Simulation summary

formula, space group, system, functional, remark, result
cubic W, "Pm-3n, cubic", Si dissolved, optB86b-vdW on r²SCAN geometries, the same calculation in r2SCAN missed its lab check, "equilibrium activation energy of diffusion as an interstitial, from its most stable site 5.09 eV"
trigonal W2C, "P-31m, trigonal", "Au dissolved, rich limits set by the pure elements or spontaneous vacancies, ignoring other compounds", DFT-r2SCAN, not checked against measurements, "equilibrium activation energy of diffusion as an interstitial, from its most stable site (W-rich) 4.85 eV; equilibrium activation energy of diffusion as an interstitial, from its most stable site (C-rich) 4.90 eV"
trigonal Ta2N, "P-31m, trigonal", "Cd dissolved, rich limits set by the pure elements or spontaneous vacancies, ignoring other compounds", RPBE on r²SCAN geometries, not checked against measurements, "equilibrium activation energy of diffusion as an interstitial, from its most stable site (Ta-rich) 6.81 eV; equilibrium activation energy of diffusion as an interstitial, from its most stable site (N-rich) 7.99 eV"
hexagonal NbN, "P-6m2, hexagonal", "Ti dissolved, rich limits set by the pure elements or spontaneous vacancies, ignoring other compounds", PBEsol on r²SCAN geometries, not checked against measurements; this route is in doubt, "equilibrium activation energy of diffusion as an interstitial, from its most stable site (Nb-rich) 11.57 eV; equilibrium activation energy of diffusion as an interstitial, from its most stable site (N-rich) 14.23 eV"
Nb2N, P-31m, "dissolved Rh, rich limits set by the pure elements or spontaneous vacancies, ignoring other compounds", DFT-r2SCAN, "not checked against measurements; a lower, disordered structure isn't counted; this route is in doubt", "equilibrium activation energy of diffusion as an interstitial, from its most stable site (Nb-rich) 3.73 eV; equilibrium activation energy of diffusion as an interstitial, from its most stable site (N-rich) 5.31 eV"
hexagonal HfB2, "P6/mmm, hexagonal", "Zn dissolved, rich limits set by the pure elements or spontaneous vacancies, ignoring other compounds", DFT-r2SCAN, not checked against measurements; may not be converged with the cell's size; this route is in doubt, "equilibrium activation energy of diffusion as an interstitial, from its most stable site (Hf-rich) 10.55 eV; equilibrium activation energy of diffusion as an interstitial, from its most stable site (B-rich) 10.57 eV"
tetragonal Ta4N5, "I4/m, tetragonal", "Ti dissolved, rich limits set by the pure elements or spontaneous vacancies, ignoring other compounds", optB86b-vdW on r²SCAN geometries, not checked against measurements, "equilibrium activation energy of diffusion as an interstitial, from its most stable site (Ta-rich) 5.23 eV; equilibrium activation energy of diffusion as an interstitial, from its most stable site (N-rich) 7.76 eV"
cubic ZrN, "Fm-3m, cubic", "Mg dissolved, rich limits set by the pure elements or spontaneous vacancies, ignoring other compounds", PBEsol on r²SCAN geometries, not checked against measurements, "equilibrium activation energy of diffusion as an interstitial, from its most stable site (Zr-rich) 9.32 eV; equilibrium activation energy of diffusion as an interstitial, from its most stable site (N-rich) 12.30 eV"